Compound  Space group  System  Method  Remark  Result
Zn2OH(OH)  Pmn21  -  an optimally tuned hybrid (PBE-based, with a spin-orbit correction)  -  calculated energy difference ΔE_g between the smallest direct and fundamental band gaps using the optimally tuned (OT) hybrid 0.00 eV
NaGeN  Pnma, #62  -  optB86b-vdW  -  mean atomic volume 15.5 Å³ per atom
AgBi8Sc7(BO3)16  P-1, #2  -  r2SCANh  -  E_f -2.51 eV/atom
LuAg3Sb2S6  R-3, #148  -  r2SCAN+rVV10  -  B_0 27 GPa
PbCu16Cd8Si7Te8S24  Cm  -  r2SCANh  -  mass density 4.97 g cm⁻³; E_hull (compound itself excluded from the hull) 76 meV atom⁻¹
Ta2ReAl3  P63/mmc  -  r2SCAN meta-GGA  -  elastic shear modulus 111 GPa; E 282 GPa
cubic perovskite CsCdF3  Pm-3m  interstitial H  the study of a defect in HSE06 (with r2SCAN+rVV10's lattice and size correction)  -  HSE06 donor ionisation energy of interstitial hydrogen (level below E_C) 0.87 eV; HSE06 defect acceptor level above the VBM 4.59 eV; distance of the deepest charge transition level from the closer band edge, calculated with HSE06 0.87 eV; formation energy of interstitial H⁺ at the valence band maximum (HSE06, relative to H2 gas) -1.91 eV
Hf2Zr5B4N4  R-3m, #166  -  r2SCAN meta-GGA  -  calculated band-gap energy 0.00 eV
Sc2TeSe2 (0001)  R-3m, #166  -  r2SCAN+rVV10  -  ionization potential 6.01 eV
Au5Bi2Sb4  P-3m1, #164  -  r2SCAN+D4  -  E_f 0.01 eV/atom
HgZnGe2O6  C2/c, #15  -  HSE06 hybrid DFT  -  calculated band-gap energy 3.11 eV
Th2MoN3  Immm  -  r2SCAN meta-GGA  the magnetic order is undecided  net magnetization 0.00 μB/atom
SrCaYAgHg2O6  P21/m, #11  -  r2SCAN+rVV10  -  mean atomic volume 16.8 Å³ per atom
Y2Os3Ir (01-12)  R-3m, #166  -  r2SCAN meta-GGA  -  surface energy σ 2.29 J/m²
LiMgScTeO6  R3, #146  -  r2SCAN meta-GGA  -  net magnetization 0.00 μB/atom
Ba3AlO  Imma, #74  -  SCAN  the magnetic order is undecided  net magnetization 0.00 μB/atom
V2Ru3Ir3  P-6m2, #187  -  r2SCAN meta-GGA  -  elastic shear modulus 173 GPa; E 442 GPa
CsTi18Ga6C9O6  P-31m, #162  -  r2SCAN meta-GGA  -  calculated band-gap energy 0.00 eV
SnIrCl5  P21, #4  -  r2SCAN meta-GGA  -  E_f -0.90 eV/atom
Cu16InB15S32  P-4  -  B3LYP  -  net magnetization 0.00 μB/atom
Sc2Se3  Fddd, #70  neutral V_Se center  r2SCAN+rVV10  -  change in total cell magnetization due to one vacancy 0.00 Bohr magnetons
Fe5Co2Ga  P4/mmm  -  r2SCAN meta-GGA  -  mean atomic volume 11.8 Å³ per atom
Y3Ge5 (101)  Fdd2, #43  -  r2SCAN meta-GGA  -  surface energy σ 0.86 J/m²
HgZnTe2  P-4m2, #115  -  the study of doping limits (r2SCAN+rVV10, against HSE06's band edges)  -  n-type doping limit (E_CBM − E_F) 0.06 eV; p-type Fermi-level pinning energy above the valence-band maximum -0.47 eV; lower of the n-type and p-type doping limits -0.47 eV
RbNaO  R-3m, #166  -  HSE06 hybrid DFT  -  calculated smallest direct gap 2.61 eV
Ba9PbBi16O34  P1, #1  -  r2SCAN meta-GGA  -  mean atomic volume 19.2 Å³ per atom
Pt3Sn4Se4  P1, #1  -  r2SCAN+rVV10  -  elastic shear modulus 41 GPa; E 104 GPa
Mg5Ge2Te2  Cmce, #64  -  r2SCAN meta-GGA  -  net magnetization 0.00 μB/atom
Si3C3H4  Imm2, #44  -  r2SCAN meta-GGA  -  electronic part of the relative permittivity at the r²SCAN level 3.76
MnPd12Bi3  P4/mmm, #123  -  r2SCAN meta-GGA  -  E_f -0.27 eV/atom
MoTeO6  P-1, #2  Cu_i center  r2SCAN meta-GGA  may include the filling of a band  binding energy of an extra copper atom to the host lattice -0.41 eV
Y2In4O9  P-3c1  -  a search for hops corrected in HSE06 (with a learned potential, which alone relaxed some or all structures)  -  E_m (Cu_i, lowest-barrier path, HSE06) 1.11 eV